Simulation summary

Formula; System; Functional; Remark; Result
bare Cu(111) slab; one impact of a neutral 35 eV Ar atom, at normal incidence, aiming point 0.1 Å from the center of the largest gap between surface atoms, line of incidence 1.36 and 1.47 Å from two surface Cu atoms, substrate at 0 K, depths relative to the highest substrate atom, positive into the substrate; r²SCAN molecular dynamics; one trajectory, not a mean; "projectile dNN (t = 1 fs) 3.96 angstrom; projectile dNN (t = 6 fs) 3.36 angstrom; projectile dNN (t = 11 fs) 2.78 angstrom; projectile dNN (t = 16.1 fs) 2.24 angstrom; projectile dNN (t = 21.4 fs) 1.79 angstrom; projectile dNN (t = 26.3 fs) 1.58 angstrom"
free monolayer of h-BN; one impact of a neutral 25 eV H atom, incident along the normal, on a line that passes 0.71 Å from B at the top and 0.73 Å from N at the top, slab at 0 K, depths below the host's highest atom, negative above it; r²SCAN molecular dynamics; one trajectory, not a mean; "projectile dNN (t = 0.1 fs) 2.85 angstrom; projectile dNN (t = 1 fs) 2.25 angstrom; projectile dNN (t = 2 fs) 1.66 angstrom; projectile dNN (t = 2.9 fs) 1.12 angstrom; projectile dNN (t = 3.8 fs) 0.79 angstrom; projectile dNN (t = 3.9 fs) 0.77 angstrom"
clean Si0.5Ge0.5(100)-p(2×2) surface with buckled dimers; one impact of a neutral 50 eV Ar atom, polar angle 75° from the surface normal, flight line 1.37 Å from Ge 1.4 Å down from the top and 1.78 Å from Si 0.9 Å down from the top, slab temperature 0 K, depth = distance below the highest host atom, negative if above; r²SCAN molecular dynamics; one trajectory, not a mean; projectile dNN (t = 201.9 fs) 4.16 angstrom
(100)-oriented Si slab with a 2×1 reconstruction and every dimer atom singly terminated by Br; one impact of a neutral 25 eV Xe atom, incident along the surface normal, aim point 0.1 Å from the topmost Si, trajectory 0.77 Å from Br (2.1 Å above the top) and 0.10 Å from a top Si, T = 0 K, depth measured down from the topmost host atom (negative above); r²SCAN molecular dynamics; one trajectory, not a mean; "projectile dNN (t = 1.3 fs) 4.25 angstrom; projectile dNN (t = 11.6 fs) 3.64 angstrom; projectile dNN (t = 22.3 fs) 3.01 angstrom; projectile dNN (t = 33.3 fs) 2.42 angstrom; projectile dNN (t = 45.8 fs) 2.04 angstrom; projectile dNN (t = 48.8 fs) 2.03 angstrom"
monolayer of WS2; one impact of a neutral 15 eV Ar atom, incident along the normal, aimed at a point 0.1 Å from the highest atom, which is S, on a line that passes 0.10 Å from S at the top and 1.73 Å from W 1.6 Å below the top, slab at 0 K, depths below the host's highest atom, negative above it; r²SCAN molecular dynamics; one trajectory, not a mean; "projectile dNN (t = 1.3 fs) 3.74 angstrom; projectile dNN (t = 8.9 fs) 3.09 angstrom; projectile dNN (t = 16.7 fs) 2.46 angstrom; projectile dNN (t = 25.1 fs) 1.91 angstrom; projectile dNN (t = 29.4 fs) 1.80 angstrom; projectile dNN (t = 58.5 fs) 2.49 angstrom"
reconstructed a-SiO2 surface with F; one impact of a neutral 35 eV Ar atom, incident along the normal, aimed at a point 0.1 Å from the highest atom, which is F, on a line that passes 0.10 Å from F 0.8 Å above the top and 1.02 Å from Si 0.4 Å below the top, slab at 0 K, depths below the host's highest atom, negative above it; r²SCAN molecular dynamics; "one trajectory, not a mean; a learned potential made the glass"; "projectile dNN (t = 1 fs) 3.22 angstrom; projectile dNN (t = 6 fs) 2.57 angstrom; projectile dNN (t = 11 fs) 1.94 angstrom; projectile dNN (t = 16.6 fs) 1.46 angstrom; projectile dNN (t = 18 fs) 1.44 angstrom; projectile dNN (t = 30.6 fs) 2.37 angstrom"
clean TiN(100) surface; one impact of a neutral 50 eV Ar atom, incident at 75° from the normal, on a line that passes 1.63 Å from N at the top and 1.45 Å from Ti 0.2 Å below the top, slab at 0 K, depths below the host's highest atom, negative above it; r²SCAN molecular dynamics; one trajectory, not a mean; "projectile dNN (t = 26 fs) 3.39 angstrom; projectile dNN (t = 30.2 fs) 3.18 angstrom; projectile dNN (t = 59.7 fs) 1.98 angstrom; projectile dNN (t = 60.5 fs) 1.98 angstrom; projectile dNN (t = 86.1 fs) 2.42 angstrom; projectile dNN (t = 121.4 fs) 3.32 angstrom"
bare Ru(0001) slab; one impact of a neutral 75 eV Ar atom, arriving at 90° to the surface plane, directed at a point 0.1 Å from the highest ruthenium atom, line of approach 0.10 Å from top Ru and 1.48 Å from Ru 2.0 Å down from the top, target at 0 K, depths beneath the host's outermost atom, negative toward the vacuum; r²SCAN molecular dynamics; one trajectory, not a mean; "projectile dNN (t = 0.7 fs) 4.12 angstrom; projectile dNN (t = 4.1 fs) 3.47 angstrom; projectile dNN (t = 7.5 fs) 2.82 angstrom; projectile dNN (t = 10.9 fs) 2.17 angstrom; projectile dNN (t = 14.5 fs) 1.54 angstrom; projectile dNN (t = 17.8 fs) 1.20 angstrom"
initially clean W(110) carrying 14.2 O per square nanometre; one impact of a neutral 15 eV Ar atom, normal incidence, trajectory passing 1.43 Å from an O atom 1.2 Å above the top and 1.75 Å from an O atom 1.2 Å above the top, slab at 0 K, depth measured down from the host's highest atom, negative above it; r²SCAN molecular dynamics; one trajectory, not a mean; "projectile dNN (t = 64.6 fs) 2.24 angstrom; projectile dNN (t = 77.4 fs) 2.70 angstrom; projectile dNN (t = 89.4 fs) 3.11 angstrom; projectile dNN (t = 101.3 fs) 3.37 angstrom; projectile dNN (t = 113.1 fs) 3.71 angstrom"
β-Si3N4(0001) with OH and NH coverages of 6.0 and 6.0 nm⁻²; one impact of a neutral 50 eV Ar atom, normal incidence, trajectory passing 1.51 Å from a H atom 1.1 Å above the top and 0.44 Å from a H atom 0.5 Å above the top, slab at 0 K, depth measured down from the host's highest atom, negative above it; r²SCAN molecular dynamics; one trajectory, not a mean; "projectile dNN (t = 0.8 fs) 2.98 angstrom; projectile dNN (t = 5 fs) 2.44 angstrom; projectile dNN (t = 9.2 fs) 1.94 angstrom; projectile dNN (t = 13.4 fs) 1.47 angstrom; projectile dNN (t = 18.4 fs) 1.56 angstrom; projectile dNN (t = 24.9 fs) 1.78 angstrom"
hydroxylated monoclinic HfO2(001), with 7.6 bridging OH per nm², after adding 7.6 HF per nm²; one impact of a neutral 25 eV Ar atom, 0° off-normal, 0 K slab, initial line of flight 1.80 Å from H (0.1 Å above z = 0) and 0.96 Å from F (0.9 Å below), depth z positive into the slab from the outermost host atom; r²SCAN molecular dynamics; one trajectory, not a mean; "projectile dNN (t = 39.6 fs) 2.21 angstrom; projectile dNN (t = 59.1 fs) 2.11 angstrom; projectile dNN (t = 130.5 fs) 2.59 angstrom; projectile dNN (t = 189.2 fs) 2.70 angstrom; projectile dNN (t = 214.9 fs) 2.21 angstrom; projectile dNN (t = 263.4 fs) 2.85 angstrom"
single WSe2 sheet; one impact of a neutral 25 eV Ar atom, at normal incidence, aiming point 0.1 Å from the center of the largest gap between surface atoms, line of incidence 1.81 and 1.94 Å from two surface Se atoms, substrate at 0 K, depths relative to the highest substrate atom, positive into the substrate; r²SCAN molecular dynamics; one trajectory, not a mean; "projectile dNN (t = 38.2 fs) 2.09 angstrom; projectile dNN (t = 81.4 fs) 2.48 angstrom; projectile dNN (t = 114.5 fs) 2.61 angstrom; projectile dNN (t = 135.7 fs) 2.66 angstrom; projectile dNN (t = 165.3 fs) 3.36 angstrom; projectile dNN (t = 178.7 fs) 3.92 angstrom"